tetragonal ordered TlAgSe0.5S0.5 (space group P4mm), (1+1) SL by DFT (PBEsol) -> onset of strong absorption (10 per μm) 0.874 eV, reflectance at 589 nm 41.94 %, refractive index at 589 nm 4.095, extinction coefficient at 589 nm 1.501, refractive index at 193 nm 1.361, extinction coefficient at 193 nm 2.216
tetragonal KLaF4 (space group P4/mmm) by HSE03 -> onset of strong absorption (10 per μm) 9.643 eV, reflectance at 589 nm 3.930 %, refractive index at 589 nm 1.494, extinction coefficient at 589 nm 0.000, refractive index at 193 nm 1.581, extinction coefficient at 193 nm 0.000
cubic InAuHf (space group F-43m) by HSE12 -> hole mass (harmonic mean over directions) 0.486 m_e
tetragonal Ni2TiSi2 (space group I4/mmm) by MACE-MPA-0 (machine-learned potential) -> formation energy -0.67 eV/atom
Hf2Zr2C3S (space group Cmmm), 1 + 1 superlattice by SevenNet-0 (machine-learned potential) -> formation energy -1.12 eV/atom
orthorhombic Al10IrCu (space group Pmmm), (1+1) SL by DFT (PBEsol) -> calculated band gap 0.00 eV
trigonal NiCo2Ru3 (space group P3m1) by DFT (PBEsol) -> formation energy 0.10 eV/atom
orthorhombic NiRh2Ta (space group Amm2) by DFT (r2SCAN) -> volume 13.7 Å³/atom
LaYTa2O8 (space group P2/c), 2 + 2 superlattice by CAM-B3LYP (remark: doubtful: differences from other cells or methods may come from unequal k-meshes, smearings or other settings) -> calculated band gap 8.85 eV
tetragonal AlWNbTa (space group P4/mmm), (4+4) SL by PET-MAD-S 1.6 (machine-learned potential) -> formation energy -0.14 eV/atom
tetragonal ZnAlAu (space group P4/mmm), (2+2) SL by DFT (PBEsol) -> formation energy -0.28 eV/atom
rhombohedral ordered VSi0.5Ge0.5O2 (space group R-3m), (2+2) SL by DFT (r2SCAN) -> formation energy -1.87 eV/atom
monoclinic Cu2GeS3 (space group Cc) by DFT (PBEsol) -> density 4.564 g/cm³, mean distance to the nearest neighbour 2.239 Å, lattice constant a 6.384 Å, lattice constant b 11.13 Å, lattice constant c 6.417 Å, β of the conventional cell 109.2 °; vs experiment: density 4.36 g/cm³, a = 5.3 Å (on the paper's own axes)
orthorhombic GaAlZn2Y (space group Pma2), (2+2) SL by DFT (r2SCAN) -> density of states within about 0.4 eV of the Fermi level 0.233 states/eV per atom
GaInSSe2, atomically thin sheet, bilayer, one layer rotated by 180°, Se directly above In by DFT (LDA) -> calculated band gap 0.00 eV
trigonal Sc2C (space group P-3m1) by DFT (PBEsol) -> volume 17.5 Å³/atom
SrCuO2 (space group Cmcm) by DFT (PBEsol) -> formation energy -1.78 eV/atom
tetragonal PdNbTa (space group P4/mbm), (1+1) SL by SevenNet-l3i5 (machine-learned potential) -> formation energy -0.09 eV/atom
zinc-blende AlN by DFT (PBEsol) -> bulk modulus 202 GPa; vs experiment: AlN (P63mc): bulk modulus 201 GPa (ceramic, hot pressed, 1% porosity)
CrSCl, atomically thin sheet, bilayer, 180° twist, Cl on top of Cl by LAK -> net magnetic moment 1.00 μB/atom
trigonal MgCaSrH6 (space group P-3m1), (2+2) SL by rSCAN -> mean electron effective mass 0.49 m_e
monoclinic GaAl2WTiHf (space group P2/m), (2+2) SL by PET-OMat-S (machine-learned potential) -> bulk modulus 140 GPa
monoclinic ordered IrSi0.5Ge0.5P (space group Pm), (1+1) SL by DFT (r2SCAN) -> bulk modulus 194 GPa
MnIrPt2 (space group P4/mmm) by PET-OMat-S (machine-learned potential) (remark: not the ground state) -> elastic constant C44 144.9 GPa, Poisson's ratio (Hill average) 0.259, longitudinal speed of sound in a polycrystal 4.455 km/s, transverse speed of sound in a polycrystal 2.540 km/s, elastic Debye temperature 342.7 K
hexagonal SnAlTi6 (space group P-6m2), (1+1) SL by DFT (r2SCAN) -> volume 17.3 Å³/atom
monoclinic Pb3Sn3Se2Te4 (space group Pm) by PET-OMat-S (machine-learned potential) -> formation energy -0.40 eV/atom
TaCu2Pd (space group Pmmn) by DFT (PBEsol) -> formation energy -0.11 eV/atom
rhombohedral CeSrN2 (space group R-3m) by DFT (PBEsol) -> hole mass (harmonic mean over directions) 0.889 m_e
tetragonal EuFCl (space group P4/nmm) by DFT (PBEsol) -> formation energy -3.18 eV/atom
cubic ordered Mg0.75Zn0.25S (space group P-43m) by GW (G0W0 from PBEsol) -> median energy of the optical transitions 8.352 eV
tetragonal Al2Zn2Y (space group P4/nmm) by DFT (r2SCAN) -> volume 18.2 Å³/atom
monoclinic GaAlCuAgSe2Te2 (space group C2), (1+1) SL by hybrid DFT (HSE06) -> formation energy -0.56 eV/atom